## EtOH adsorbed on Si(111), with one Cl on each top Si atom, coverage 0.87 per nm², intact
r2SCAN+rVV10 results
shortest nonbonded distance from adsorbate H to surface Cl: 2.60 Å